DFT results

Calculations on substitutional Al on an In site with added H near the amorphous Al2O3/amorphous In3GaZn2O8 interface (2.3 Å into the amorphous In3GaZn2O8 from interface 1) with r2SCAN meta-GGA (remark: one site in one model; one charge is only metastable; the glass itself may hold the carrier; the same calculation in HSE06 missed its lab check) yield a transition level above valence band of amorphous In3GaZn2O8 (0/-1) of -0.38 eV.